Computed values

Calculations on orthorhombic Sc$_2$HfTe$_4$ [Cmmm] with vdW-DF2 yield an atomic volume of 31.2 Å^3/atom. With HSE06, we obtain for orthorhombic ordered Sn$_{0.4}$Ge$_{0.6}$ [Imm2] an average DOS within approximately ±0.4 eV of the Fermi level of 0.048 states/eV per atom. With MACE-MPA-0 (machine-learned potential), we obtain for Ti$_2$InC MAX phase a lowest zone-center optical phonon frequency (negative if imaginary) of 60.49 cm-1. With r2SCAN, we obtain for tetragonal Ru$_3$RhSn$_8$ [P422] (+1% biaxial strain parallel to (100)) an average DOS within approximately ±0.4 eV of the Fermi level of 0.529 states/eV per atom, an E(ε) − E(0) of 2.929 meV per atom and an avg. in-plane stress (+ = tension) of 2.337 GPa. With r2SCAN, we obtain for Hf2ZrRh [P4/mmm] (-1.6% uniaxial strain along [110]) a lowest zone-center optical phonon frequency (negative if imaginary) of 76.00 cm-1. Calculations on Zn₃STeSe [Cc, #9] with HSE06 (remark: doubtful: it includes the strain energy of another functional's geometry) yield an alloy formation enthalpy from the Cc parent compounds Zn$_3$SSe$_2$ and Zn$_3$STe$_2$ of 8.749 meV per atom. With MACE-MPA-0 (machine-learned potential), we obtain for orthorhombic Al$_2$In$_2$N$_2$PAs [Pmm2] (+1% biaxial strain parallel to (100)) (remark: doubtful: it relaxed to a cell whose proportions differ from the given one's by over 8%) a lowest zone-center optical phonon frequency (negative if imaginary) of 65.43 cm-1. With PBEsol, we obtain for orthorhombic Nb$_4$V$_2$CuAu$_3$ [Amm2] (remark: doubtful: it relaxed to a cell whose proportions differ from the given one's by over 8%) an atomic volume of 15.9 Å^3/atom. Calculations on monoclinic ordered ScOI$_{0.5}$Br$_{0.5}$ [C2/m] with HSE06+D3(BJ) yield an atomic volume of 20.4 Å^3/atom. With PBEsol, we obtain for Ca₄PSbBr₂ [P2/m, #10] a harmonic mean of the directional hole effective masses of 0.460 mₑ, a modulus of rigidity (Hill average) of 18.67 GPa, a VRH-averaged elastic modulus E of 47.06 GPa, a ν (Hill average) of 0.260 and a longitudinal wave velocity of the polycrystalline aggregate of 4.088 km s⁻¹. Calculations on tetragonal In$_3$BN$_2$P$_2$ [P$\bar{4}$m2] (+1.5% biaxial strain parallel to (001)) with r2SCAN yield an atomic volume of 17.0 Å^3/atom. Calculations on alpha-cristobalite germanium oxide [P4$_1$2$_1$2] ((100) biaxial strain, ε$_∥$ = -1.5%, ε$_⊥$ = 0) with r2SCAN (remark: without LO-TO splitting) yield a maximum zone-center phonon frequency (no LO-TO splitting) of 946 cm-1. In the lab, unstrained GeO2 (rutile, P42/mnm) shows a highest zone-centre phonon of 870 cm⁻¹ (single crystal, B2g, Raman).